## L12 YPd3 (space group Pm-3m)
DFT (r2SCAN) results
unit-cell edge length a: 4.095 angstrom
measured: a = 4.076 Å (ordered Cu3Au type)

## In-doped layered hexagonal Al0.75Sc0.25N (8.33% of cation sites, layers held flat), stress-free, one quasi-random Al32Sc12In4N48 cell
r²SCAN+rVV10 results
remark: not checked against measurements
cell parameter a: 3.431 angstrom
lattice constant c: 4.322 angstrom

## cubic zinc-blende AlN with Si substituted on 18.8% of the cation sites and 6.25% of the cation sites left vacant for charge compensation, stress-free, one quasi-random Al36Si9N48 cell
DFT (PBEsol) results
remark: not checked against measurements
cell parameter a: 4.340 angstrom

## nickel (Ni) (space group Fm-3m)
DFT (PBEsol) results
unit-cell edge length a: 3.465 angstrom
measured: a = 3.524 Å (fcc, 298 K)

## zincblende AlN with 4.17% Gd cation substitution, stress-free, one quasi-random Al46Gd2N48 cell
DFT (LDA) results
remark: not checked against measurements
cell parameter a: 4.380 angstrom

## (Mg, O)-codoped zb-Al0.67Sc0.33N (Mg on 4.17% of cation sites, O on 4.17% of anion sites), stress-free, one quasi-random Al30Sc16Mg2N46O2 cell
DFT (PBEsol) results
remark: not checked against measurements
cell parameter a: 4.542 angstrom

## zincblende Al0.75Sc0.25N with 8.33% Ga cation substitution, stress-free, one quasi-random Al32Sc12Ga4N48 cell
DFT (PBEsol) results
cell parameter a: 4.504 angstrom

## A15 Nb3Os
DFT (r2SCAN) results
unit-cell edge length a: 5.147 angstrom
measured: a = 5.136 Å (arc-melted, annealed and quenched)